At the r2SCAN+SOC level, a (110)-oriented tetragonal YNb$_{2}$Ru$_{3}$ surface (P4/mmm) (4.4 Å thick layer) shows a work function of 3.96 eV.
At the PBEsol+DMFT level, the point defect $\mathrm{As_{Ir}}$ in Cu3Au-type VIr$_{3}$ (substituted fraction x = 1/24) shows a largest lasting moment of a d shell in the paramagnet of 0.336 μB and a largest instantaneous moment of a d shell of 1.848 μB.
According to DFT-PBEsol, monoclinic In$_{2}$Al$_{2}$BAs$_{3}$P$_{2}$ (Cm) has an energy of mixing from In2Al2BP5 and In2Al2BAs5 in the Cm structure of 12.87 meV/atom.
According to DFT-HSE06, the point defect $\mathrm{S_{I}}$ in monoclinic BaH$_{4}$O$_{2}$I$_{2}$ (C2/c) (substituted fraction x = 1/8) (remark: doubtful: a label or description may not fit the structure that was computed) has a mean distance from the doped site to its 2 nearest neighbours of 2.677 Å.
According to r2SCAN+SOC, a (100)-oriented monoclinic MgAg$_{3}$ZnGa surface (P2$_{1}$/m) (7.4 Å thick layer) has a work function of 4.16 eV.
At the HSEsol level, monoclinic Pd$_{2}$Au$_{8}$Al (C2/m) shows a theoretical band gap of 0.00 eV.
At the N12 level, the point defect $\mathrm{Br_{O}}$ (2-fold site) in monoclinic MgV$_{2}$O$_{6}$ (C2/m) (substituted fraction x = 1/36) (remark: doubtful: it includes the strain energy of another functional's geometry) shows a substitution energy of 2.65 eV.
According to MACE-MPA-0+D3(BJ) (machine-learned potential), tetragonal Na$_{10}$AsPO$_{8}$Te$_{2}$ (P$\bar{4}$m2) has a shear modulus (Hill average) of 16.07 GPa, a Young's modulus (Hill average) of 41.74 GPa, a highest zone-centre vibration of the computed cell of 1008 cm⁻¹, an energy of mixing from Na5PO4Te and Na5AsO4Te in the P4/nmm structure of 0.561 meV/atom, a Poisson's ratio (Hill average) of 0.298 and a longitudinal speed of sound in a polycrystal of 4.431 km/s.
At the DFT-HSE06 level, the (11-20) surface of BaTaRhO6 (P312) (7.9 Å film) shows a largest spin moment on one atom of 0.436 μB.
At the rVV10 level, GaGeTe3 (P-31m) shows a density of states within about 0.4 eV of the Fermi level of 0.417 states/eV per atom, a shear modulus (Hill average) of 12.06 GPa, a Young's modulus (Hill average) of 31.47 GPa, an elastic constant C11 of 65.24 GPa, an elastic constant C12 of 27.71 GPa and an elastic constant C13 of 12.17 GPa.
According to r2SCAN+D3(BJ)-ATM, the point defect $\mathrm{S_{As}}$ in orthorhombic CuZnAs (Cmc2$_{1}$) (substituted fraction x = 1/8) has a substitution energy of 0.11 eV.
At the Stillinger-Weber (force field) level, rhombohedral Cd$_{5}$S$_{3}$Te$_{2}$ (R3m) shows a bulk modulus of 51 GPa.
At the DFT-HSE06 level, the point defect $\mathrm{Nb_{Sc}}$ in cubic Sc$_{4}$C$_{3}$ (I$\bar{4}$3d) (substituted fraction x = 1/16) (remark: doubtful: it includes the strain energy of another functional's geometry) shows a substitution energy of 1.46 eV.
At the LC-ωPBE level, Pd substituting for Ag in AgC4N3 (Ima2) (1 in 4) shows a theoretical gap between filled and empty levels of 7.982 eV, a net spin moment of the cell of 1 μB and a largest spin moment on one atom of 0.660 μB.
At the DFT-r2SCAN level, the point defect $\mathrm{Rh_{Ti}}^{×}$ in cubic TiRh$_{7}$ (Fm$\bar{3}$m) (32-atom host supercell, Ti-rich regime) (remark: doubtful) shows a defect formation energy of 3.37 eV.
According to DFT-r2SCAN, a (10$\bar{1}$0)-oriented rhombohedral Sc$_{4}$RhCu$_{2}$Ga surface (R$\bar{3}$m) (5.3 Å thick layer) has a theoretical band gap of 0.00 eV.